Compound  Method  Remark  Insulator mass density ρ [g/cc]  Electronic contribution to the insulator's dielectric constant
a-GeO<sub>2</sub>/GaN heterojunction  r²SCAN  a learned potential made the glass  3.56  2.55